A (10-10) film of NbN (about 10 Å thick, with Ta for the outermost Nb) was studied in GGA-PBEsol, where its density of states N(E) averaged over approximately EF ± 0.2 eV equals 0.467 states/eV per atom.